Computed values

Compound, Symmetry, Method, Lattice constant a [Å], Lattice constant c [Å], Density [g/cm³], Mean distance to the nearest neighbour [Å]
RhScMg, "P6̄2m, no. 189", r²SCAN, 7.034, 3.834, 5.221, 2.708